## LiNaRbAsCl₆ (R3)
HSE06 results
alloy formation enthalpy from the R3̄ parent compounds RbLi₂AsCl₆ and RbNa₂AsCl₆: 4.800 meV per atom